- double perovskite strontium yttrium tantalate(010) surface, O termination above O and SrO, from the bulk band edges: r²SCAN ionization energy 6.4 eV
- SbO₅P(110) surface (space group C2/c, #15), O termination above P, from the bulk band edges: r²SCAN ionization energy 11.2 eV
- Mg(NH₃)(H₅BN)₂ (magnesium amidoborane monoammoniate) (space group P2₁/c, #14), (100) surface, a half-occupied layer of H termination above N, from the bulk band edges: r2SCAN+rVV10 ionization energy 5.3 eV
- SnVO₅P(001) surface (space group P-1, #2), a half-occupied layer of SnO termination above O, from the bulk band edges: r2SCAN+U ionization energy 5.1 eV